B4ScV [No. 71], cell parameters taken from ScTaB4
functional: MS0
N(E) within ~0.2 eV of EF: 0.229 states/eV per atom

N3YZr2 [No. 139], -0.5% (001) biaxial strain
functional: DFT (PBEsol)
N(E) within ~0.2 eV of EF: 0.262 states/eV per atom
ΔE vs. the undeformed cell: 1.118 meV atom⁻¹
average in-plane stress (tensile positive): -2.861 GPa